Formula; System; Functional; Remark; E_bind (>0 if bound) with respect to 2 separate H_i at 5.8 Å inside a-Al2O3, EF at the a-In3GaZn2O8 conduction-band minimum [eV]
O-deficient site (V_O) with 2 H added, close to the a-Al2O3/a-In3GaZn2O8 interface; in the amorphous Al2O3, 5.2 Å away from interface 1; r2SCAN meta-GGA; "one site in one model; a nearby site is lower; a lower state of another sort isn't counted; a lower structure may be missing; not checked against measurements"; -0.21